ωB97M(2)//PBE0-D3(BJ) run on gas-phase reaction WO2 → WO + O (remark: not checked against measurements; spin-orbit coupling is treated only roughly; a ground state's spin is unsure) finished: bond dissociation enthalpy at 298 K = 666.6 kJ mol⁻¹
ωB97M(2)//PBE0-D3(BJ) run on gas-phase reaction AlH3(NHMe2) → AlH3 + HNMe2 (remark: this method missed its lab check) finished: bond dissociation enthalpy at 298 K = 135.1 kJ mol⁻¹